DFT results

crystal; space group; case; theory; remark; result
α-quartz silicon dioxide; P3221; hydrogen interstitial adjacent to a substitutional phosphorus impurity at the silicon site (H_i–P_Si), overall spin moment 1 μB when the defect charge is -1, 0 μB when it is -2, metastable arrangement when it is -2; HISS; "one charge is never the lowest (negative U); a lower electronic state was found; the pair isn't bound at some charges; one vibration describes it poorly; such values missed their lab check"; "Huang–Rhys S of the final charge state -1 after a vertical transition at the geometry of charge state -2 66; effective phonon energy at charge -1, -1/-2 configuration coordinate 38 meV; Huang–Rhys S of the final charge state -2 after a vertical transition at the geometry of charge state -1 99; effective phonon energy at charge -2, -1/-2 configuration coordinate 22 meV; PL band width W(0 K) for hole capture by the -2 state 0.61 eV"
gallium(III) nitride; -; hydrogen interstitial adjacent to a substitutional fluorine impurity at the nitrogen site (H_i–F_N), spin magnetic moments of 0 and 1 μB in charge states +3 and +2, respectively; HISS; "one charge is never the lowest (negative U); the pair isn't bound at some charges; one vibration describes it poorly; from an extrapolated curve; such values missed their lab check"; Huang–Rhys S of the final charge state +2 after a vertical transition at the geometry of charge state +3 29
beta-Ga2O3; C2/m; C on O's site next to a vacancy of O, on the O site with 3 Ga neighbours at a mean 1.91 Å and the O site with 4 Ga neighbours at a mean 2.01 Å, net spin 0 μB at charge 0 and 1 μB at charge -1; DFT-r2SCAN; "one charge is never the lowest (negative U); one vibration describes it poorly; such values missed their lab check"; "Huang–Rhys S of the final charge state 0 after a vertical transition at the geometry of charge state -1 73; effective phonon energy at charge 0, 0/-1 configuration coordinate 18 meV; effective phonon energy at charge -1, 0/-1 configuration coordinate 22 meV"
gallium(III) arsenide; -; missing arsenic atom adjacent to a substitutional zinc impurity at the gallium site (VAs–ZnGa), spin magnetic moments of 1 and 0 μB in charge states -1 and -2, respectively; DD-r²SCAN; "one charge is never the lowest (negative U); one vibration describes it poorly; such values missed their lab check"; "Huang–Rhys S of the final charge state -1 after a vertical transition at the geometry of charge state -2 46; effective phonon energy at charge -1, -1/-2 configuration coordinate 9 meV; Huang–Rhys S of the final charge state -2 after a vertical transition at the geometry of charge state -1 38; effective phonon energy at charge -2, -1/-2 configuration coordinate 13 meV; PL band width W(0 K) for hole capture by the -2 state 0.11 eV"
aluminum nitride; -; aluminum antisite on the nitrogen site (AlN), spin magnetic moments of 0 and 1 μB in charge states +4 and +3, respectively; DFT-HSE06; "the same atoms are lower as another defect; one charge is never the lowest (negative U); an unsure charge correction; one vibration describes it poorly; such values missed their lab check"; "Huang–Rhys S of the final charge state +4 after a vertical transition at the geometry of charge state +3 42; effective phonon energy at charge +4, +4/+3 configuration coordinate 31 meV; Huang–Rhys S of the final charge state +3 after a vertical transition at the geometry of charge state +4 43; effective phonon energy at charge +3, +4/+3 configuration coordinate 23 meV; emission linewidth at 0 K for electron capture by the +4 charge state 0.42 eV; PL band width W(0 K) for hole capture by the +3 state 0.43 eV"
IGZO; P2/m; interstitial oxygen adjacent to interstitial oxygen (O_i–O_i), cation-ordered structure, total magnetic moment 0 μB for q = +2 and 1 μB for q = +1, metastable configuration at q = +2; DD-r²SCAN; "a lower electronic state was found; one charge is never the lowest (negative U); the pair isn't bound at some charges; one vibration describes it poorly; such values missed their lab check"; "Huang–Rhys S of the final charge state +2 after a vertical transition at the geometry of charge state +1 39; effective phonon energy at charge +2, +2/+1 configuration coordinate 34 meV; effective phonon energy at charge +1, +2/+1 configuration coordinate 36 meV"
4H-silicon carbide; -; hydrogen interstitial adjacent to a silicon antisite on the carbon site (H_i–Si_C), C(h) site, total magnetization 0 μ_B (q = +1) and 1 μ_B (q = 0), metastable structure at q = +1; HISS; "one charge is never the lowest (negative U); one vibration describes it poorly; such values missed their lab check"; "Huang–Rhys S of the final charge state +1 after a vertical transition at the geometry of charge state 0 14; effective phonon energy at charge +1, +1/0 configuration coordinate 73 meV; effective phonon energy at charge 0, +1/0 configuration coordinate 95 meV; PL band width W(0 K) for hole capture by the 0 state 0.53 eV"
disilicon dinitride oxide; Cmc21; substitutional fluorine impurity at the oxygen site (FO), spin magnetic moments of 0 and 1 μB in charge states +1 and 0, respectively; DD-r²SCAN; "one charge is never the lowest (negative U); one vibration describes it poorly; such values missed their lab check"; "Huang–Rhys S of the final charge state +1 after a vertical transition at the geometry of charge state 0 49; effective phonon energy at charge +1, +1/0 configuration coordinate 52 meV; effective phonon energy at charge 0, +1/0 configuration coordinate 40 meV; PL band width W(0 K) for hole capture by the 0 state 0.64 eV"